Computed values

| Crystal | Space group | Theory | Formation energy from the elements [eV atom⁻¹] |
|---|---|---|---|
| YOs2P2 | I4/mmm | DFT-PBEsol | -0.8 |
| Bi4P2S3 | P-3m1 | PET-MAD-S 1.6+D3(BJ) (machine-learned potential) | -0.2 |